Simulation summary

Within RPBE on r2SCAN geometries, Zn substituted at the Ta position in non-crystalline Cu50Ta50 (arithmetic mean over sites) (remark: not checked against measurements; a learned potential made the glass; only 2 sites gave a value; sites were chosen for an easy hop of the host's atom) is found to have a binding energy of the solute–V_Ta pair at neighbouring sites (positive = bound) of 0.04 eV and a vacancy-mediated migration barrier into an adjacent Ta vacancy of 0.21 eV.